Formula & Space group & System & Method & Substitution energy [eV] \\
\hline
RaCd2Sb2 & P-3m1, No. 164 & substitutional Ag on the Cd site, site fraction 1/12 & DFT (r2SCAN) & 0.8 \\